DFT results

At the DFT-PBE level, a magnesium dopant on a silver site (MgAg) in AgInTe2 [R3m, No. 160] (site fraction 1/7) shows a lattice constant a of 4.692 Å, a lattice constant c of 22.40 Å, a mean distance from the doped site to its 4 nearest neighbours of 2.825 Å and a change in volume per atom of 1.065 %.
At the DFT-PBE level, a NiCu2Al(11-20) slab [P3m1, No. 156] (4.0 Å thick film) shows a density of states within about 0.2 eV of the Fermi level of 0.851 states/eV per atom.
At the DFT-PBE level, a phosphorus dopant on an oxygen site (PO) (next to 1 Ta) in YScTa2O8 [P2, No. 3] (site fraction 1/16) shows a net spin moment of the cell of 1 μB and a largest spin moment on one atom of 0.317 μB.
According to DFT-PBEsol, a lead dopant on an indium site (PbIn) (next to 6 Te) in In4Te3 [R-3m, No. 166] (site fraction 1/16) has a substitution energy of -0.12 eV.